| compound | space group | case | functional | percentage ratio of third-order to harmonic forces under classical thermal sampling | % of heat-carrying phonon scattering from 4ph processes | wave-like tunneling share of κ$_L$ in percent |
|---|---|---|---|---|---|---|
| orthorhombic thallium tantalum tungsten oxide (TlTaWO$_6$) | Ima2, orthorhombic | at 300 kelvin | r2SCAN meta-GGA | 13 | 14 | 33 |
| Ca2YBiO6 | R3 | at 600 K | r2SCAN meta-GGA | 23 | 6 | 12 |
| rhombohedral barium lanthanum indium oxide (Ba$_3$LaInO$_6$) | R$\bar{3}$c, rhombohedral | at 600 kelvin | r2SCAN meta-GGA | 23 | 13 | 28 |
| Sr3CoScO6 | R-3c | at 600 K | r2SCAN+U | 18 | 8 | 14 |
| B2 RuAl | Pm$\bar{3}$m, cubic | at 300 kelvin | r2SCAN meta-GGA | 14 | 10 | 0.00 |
| rhombohedral AlSiS | R$\bar{3}$m, rhombohedral | at 600 kelvin | r2SCAN+rVV10 | 22 | 13 | 1 |
| tetragonal Sr$_5$Sb$_3$F | I4/mcm, tetragonal | at 600 kelvin | r2SCAN+rVV10 | 26 | 23 | 39 |
| Mn2V3O8 | C2/m | at 300 K | r2SCAN+U | 16 | 7 | 11 |
| monoclinic MnPSe$_3$ | C2/m, monoclinic | at 300 kelvin | r2SCAN+rVV10 | 17 | 8 | 3 |
| hexagonal LiBC | P6$_3$/mmc, hexagonal | at 300 kelvin | r2SCAN meta-GGA | 10 | 11 | 0.00 |
| BaCo(PO4)2 | R-3 | at 600 K | r2SCAN+U | 21 | 11 | 16 |
| tetragonal CeOCl | P4/nmm, tetragonal | at 600 kelvin | r2SCAN+U | 19 | 14 | 8 |